Computed values

monoclinic Pb2CdO2ICl in Cm, No. 8 by rVV10 → longitudinal sound velocity vl (polycrystalline) 2.599 km s⁻¹, vt (polycrystal) 1.336 km s⁻¹, Debye temperature derived from elastic moduli 153.3 K
cubic V6ZnAu in Pm-3, No. 200 by LDA (remark: doubtful) → average volume per atom 13 Å³/atom
tetragonal MgPt2Al in P4/mmm, No. 123 by GGA-PBEsol (remark: doubtful) → Fermi-surface average of vF 9.692 10⁵ m/s
tetragonal RaNaSF in P4/nmm, No. 129 by PET-MAD-S 1.6 (machine-learned potential) → wavenumber of the lowest-lying optical phonon at the Brillouin zone centre (negative if imaginary) 39.95 cm-1
orthorhombic SnGe8Pb3 in Pmm2, No. 25 by LDA → average volume per atom 28 Å³/atom
Sr2Bi2O7 in Imma by GGA-PBEsol → average volume per atom 15 Å³/atom
orthorhombic RuNiGaAl in Pmmm, No. 47 by GGA-PBEsol → average volume per atom 13 Å³/atom
rhombohedral RbClF2 in R-3m, No. 166 by TASK → effective mass of electrons 2.53 mₑ
hexagonal Li10N3Br in P-6m2, No. 187, -1% (0001) biaxial strain by HSE → computed E_gap 2.5 eV
rhombohedral RbGaC2O6 in R-3, No. 148 by r²SCAN (remark: doubtful) → direction-averaged hole mass mh (harmonic mean) 4.405 mₑ
tetragonal Rb2CaCl2I2 in I4/mmm, No. 139 by LDA → ε(0) 7
monoclinic KInS in P21/m, No. 11 by r²SCAN → effective mass of electrons 0.42 mₑ